Computed values

With PBE0-D3(BJ) on r2SCAN+rVV10 geometries, we obtain for the reaction Al-O + NH3 → Al-NH2 + H-O of one molecule with one Al-O bond in amorphous Al3O3N (at one 1.98 Å bond picked for a low transition state, with the attacked Al bonded to 4 O and 1 N, and the leaving O to 3 Al at angles of 89° and 138° to the bond) (remark: the same calculation in r2SCAN+rVV10 missed its lab check on reaction energies; a learned potential made the glass; other bonds change too; the search is unsure in glasses with a metal; the attacked bond doesn't fully break) an overall reaction energy from the free gas molecule and guest-free glass to the product (negative if downhill) of 0.27 eV.
Calculations on gaseous SnMe3(NEt2) (name: (diethylamido)trimethyltin) with G0W0@ωB97X-D3(BJ)//ωB97X-D3(BJ) (remark: not checked against measurements) yield a negative of the energy of occupied level 2 relative to vacuum, counted from the highest, degenerate levels grouped of 10.2 eV, a negative of the energy of occupied level 3 relative to vacuum, counted from the highest, degenerate levels grouped of 10.6 eV, a negative of the energy of occupied level 4 relative to vacuum, counted from the highest, degenerate levels grouped of 11.9 eV, a negative of the energy of occupied level 5 relative to vacuum, counted from the highest, degenerate levels grouped of 12.4 eV, a negative of the energy of occupied level 6 relative to vacuum, counted from the highest, degenerate levels grouped of 12.9 eV and a negative of the energy of occupied level 7 relative to vacuum, counted from the highest, degenerate levels grouped of 13.3 eV.
Calculations on a surface O atom (bonded to Ga, and to Hf of the adsorbate; 0.3 Å below the adsorbate-free surface's top heavy atom) beside the adsorbed product of the step O-H* + O-Hf(NEtMe)3* → (O)2Hf(NEtMe)2* + HNEtMe (earlier: Hf(NEtMe)4 binds at O-H and loses NEtMe as HNEtMe) on amorphous InGaZnO4 surface with OH at an areal density of 6.9 nm⁻² (at a coverage of 0.86/nm²) with r2SCAN on r2SCAN+rVV10 geometries (remark: one small patch, and a learned potential made the glass; the surface is metastable, as it has a lower form; the product may have lower forms) yield a net Bader charge of the oxygen atom in the ground state of -1.20 e and a Q_Bader of O (final state, incl. core-hole charge) of -0.73 e.
Calculations on the reaction Ru(cod)(CO)3* → Ru(cod)(CO)2* + CO* on Ru(0001) precovered with 7.5 CO per nm² (1.59 nm² cell, cod: 1,5-cyclooctadiene) with rev-vdW-DF2 (remark: this method missed its lab check on clean surfaces' barriers; a ligand is bound by another atom than usual) yield an activation energy from the adsorbed reactant of 0.15 eV.
Calculations on the elementary step CO2* + * → CO* + O* on Ni2Al3(10-11) with Al termination with optB88-vdW//rev-vdW-DF2 (remark: the same calculation in rev-vdW-DF2 missed its lab check) yield an activation energy from the adsorbed reactant of 0.67 eV and an apparent activation energy relative to the gas-phase reactant of -1.33 eV.
With r2SCAN molecular dynamics, we obtain for one impact of a neutral 50 eV Ar atom on pristine tungsten (110) surface (75° off-normal incidence, aimed along a line 1.79 Å from one top-layer W atom and 1.24 Å from another, substrate temperature 0 K, depths relative to the highest substrate atom, negative above it) (remark: one trajectory, not a mean) a ΔE_pot at 0.8 fs of -0.02 eV, a ΔE_pot at 5 fs of -0.03 eV, a ΔE_pot at 9.2 fs of -0.02 eV, a ΔE_pot at 13.4 fs of -0.02 eV, a ΔE_pot at 17.6 fs of -0.02 eV and a ΔE_pot at 21.8 fs of -0.01 eV.
With r²SCAN, we obtain for 1.3×10²¹ cm⁻³ Be-doped SiC (polytype 4H, P63mc, Si-site dopant fraction 2.78%) (periodically repeated neutral dopants, h site coordinated by 4 C, r2SCAN lattice constants of the pristine host, site symmetry 3m, no SOC) (remark: not checked against measurements; another form is close in energy, and other methods may prefer it; one dopant per cell can't show mixed charge states) a number of free holes per dopant atom of 2.
Calculations on a Zn atom (bonded to 4 O and 1 H; to 5 O without the defect; 1.86 Å from the defect) at an O vacancy holding one H (charge +1; as H on metal; the missing O was bonded to 2 Ga and 1 Zn; nearest metals Ga at 1.7 Å, Zn at 2.1 Å, Ga at 2.8 Å, Zn at 2.9 Å and In at 3.4 Å) in amorphous phase of In-Ga-Zn-O with 2:1:2 cation stoichiometry with r²SCAN (remark: such values missed their lab check; a learned potential made the glass; includes a lasting rearrangement of the glass) yield a ⁶⁷Zn quadrupolar coupling constant C_Q of 12.3 MHz and a η_Q of 0.64.
With r2SCAN+rVV10 on rescaled r2SCAN geometries, we obtain for the F–vacancy complex in Os in P63/mmc (F in 3-fold Os coordination) (remark: not checked against measurements) a ZPE-uncorrected E_bind(F_i–vacancy) with attraction taken as positive of 5.44 eV and a zero-point-corrected vacancy binding energy E_bind of interstitial F (ZPE from r2SCAN, positive when binding is favorable) of 5.48 eV.
With HSE06 on r2SCAN geometries, we obtain for an In atom (bonded to 5 O; to 6 O without the defect; 2.52 Å from the defect) at an O vacancy (charge +2; the missing O was bonded to 2 In and 1 Ga; nearest metals In at 2.5 Å, Ga at 2.6 Å, In at 2.6 Å, In at 3.2 Å and In at 3.5 Å) in amorphous phase of In-Ga-Zn-O with 4:1:1 cation stoichiometry (remark: such values missed their lab check, which had only other elements; a learned potential made the glass) an indium-115 quadrupolar coupling C_Q of 348 MHz.
With DD-PBE0 on HSE06 geometries, we obtain for a Cr-for-Ti substitution in tetragonal O3SrTi in I4/mcm (charge +1, spin 1/2, about C1 symmetry, nucleus: Cr with 6 O at 1.75 to 2.11 Å, part of the defect and with the most spin) (remark: some of the distortion may be the host's own) a local spin population from Voronoi analysis of 1.005 electrons.
Calculations on the complex formed by a Ga-for-Sn substitution and a N-for-O substitution in cassiterite (O2Sn) (charge -1, spin 1/2, about C2v symmetry, nucleus: O with 3 Sn at 2.06 to 2.08 Å, 2.97 Å from the atom with the most spin, mean of 4 alike) with HSE yield a ¹⁷O principal hyperfine coupling constant (smallest in magnitude) of -0.23 MHz, an intermediate-magnitude principal value of the ¹⁷O hyperfine tensor of -0.48 MHz, a principal component of A(¹⁷O) with the largest absolute value of -6.55 MHz and a core correction A_1c to the ¹⁷O Fermi-contact hyperfine coupling of 1.31 MHz.
Calculations on a Si atom (bonded to 3 Si at 2.35 to 2.48 Å; 2.1 Å from the defect's centre; 2.4 Å into the Si from the interface) at a Si vacancy (charge 0; 3.4 Å into the Si from the interface) in a stack of pseudomorphic Si0.5Ge0.5 on Si(001) with PBEsol ΔSCF on HSE06 geometries (remark: atoms' shifts narrowly missed their lab check; one small model of the interface; the frozen core made Si's shifts 12% too large in test molecules; includes this model's interface dipole) yield a ΔE_B(Si 2p) with respect to the mean E_B inside the Si0.5Ge0.5 without the defect of -0.13 eV, an initial-state term of the Si 2p XPS chemical shift, measured from the mean peak position within the Si0.5Ge0.5 layer of the defect-free model of 0.28 eV and a Si 2p core-level shift due to final-state screening, measured from the interior average of the Si0.5Ge0.5 with the defect absent of -0.41 eV.
Calculations on the reaction cyclo[C(CH3)(CHC(CH3)(O))OSi]* → SiOC(CH3)(CHC(CH3)(O))* on Rh(100) with RPBE//rev-vdW-DF2 (remark: not checked against measurements) yield a reaction energy for separately adsorbed reactants and products of 0.29 eV.
Calculations on Cl trapped at a vacancy in Ti in P63/mmc with r2SCAN+rVV10 on rescaled r2SCAN geometries (remark: not checked against measurements) yield a log₁₀(N_vac/N_host) for a trapped Cl fraction of 0.5 at T = 100 °C of -16.9, a log₁₀(N_vac/N_host) for a trapped Cl fraction of 0.5 at T = 400 °C of -9.9 and a log₁₀(N_vac/N_host) for a trapped Cl fraction of 0.5 at T = 800 °C of -6.6.
With HSE, we obtain for a Si dangling bond (backed by two Si and one O) with added F near the interface of Al-doped HfO2/SiO2 on Si(001) (depth 0.5 Å in the Si, lower (001) face against SiO2, interface 4) (remark: one site in one model; shallow levels aren't counted; a lower structure may be missing) a Fermi-level-independent charge state within the band gap of Si of 0.00 e.